Simulation summary

Formula	Space group	Theory	Result
C10H18FNO3	P21	r2SCAN with spin–orbit coupling	valence spin splitting 0.00 meV; conduction spin splitting 0.00 meV
C11H16Cl2N2OPd	C2	r2SCAN with spin–orbit coupling	valence spin splitting 2 meV; conduction spin splitting 0.00 meV
La2NTeF	I-4m2	r2SCAN with spin–orbit coupling	valence spin splitting 0.00 meV; conduction spin splitting 0.00 meV
Sn2SeS3	R-3m	r2SCAN with spin–orbit coupling	valence spin splitting 0.00 meV; valence spin splitting coefficient α 0.00 eV Å; conduction spin splitting 0.00 meV; conduction spin splitting coefficient α 0.00 eV Å
HfH2Te	R3m	r2SCAN with spin–orbit coupling	valence spin splitting 170 meV; conduction spin splitting 140 meV
LiTl2NbS4	Fddd	r2SCAN with spin–orbit coupling	valence spin splitting 0.00 meV; valence spin splitting coefficient α 0.00 eV Å; conduction spin splitting 0.00 meV; conduction spin splitting coefficient α 0.00 eV Å
C9H8N2O6	P-1	r2SCAN with spin–orbit coupling	valence spin splitting 0.00 meV; valence spin splitting coefficient α 0.00 eV Å; conduction spin splitting 0.00 meV; conduction spin splitting coefficient α 0.00 eV Å
zirconium nitride bromide	R-3m	r2SCAN with spin–orbit coupling	valence spin splitting 0.00 meV; valence spin splitting coefficient α 0.00 eV Å; conduction spin splitting 0.00 meV; conduction spin splitting coefficient α 0.00 eV Å
K2PbCl8	C2/m	r2SCAN with spin–orbit coupling	valence spin splitting 0.00 meV; valence spin splitting coefficient α 0.00 eV Å; conduction spin splitting 0.00 meV; conduction spin splitting coefficient α 0.00 eV Å
GaAlTe3	Cc	r2SCAN with spin–orbit coupling	valence spin splitting 9 meV; valence spin splitting coefficient α 0.22 eV Å; conduction spin splitting 15 meV
CsGeAsCl6	P312	r2SCAN with spin–orbit coupling	valence spin splitting 8 meV; conduction spin splitting 7 meV; conduction spin splitting coefficient α 0.14 eV Å
C13H9ClN2O4	P-1	r2SCAN with spin–orbit coupling	valence spin splitting 0.00 meV; valence spin splitting coefficient α 0.00 eV Å; conduction spin splitting 0.00 meV; conduction spin splitting coefficient α 0.00 eV Å